First-principles data

LDA predicts that HfSe₄Zr [C2/m] (remark: doubtful: it includes the strain energy of another functional's geometry) has an E_f of -1.37 eV per atom.
PBEsol predicts that BiNbTiV [I4/mmm] has an E_f of 0.05 eV per atom.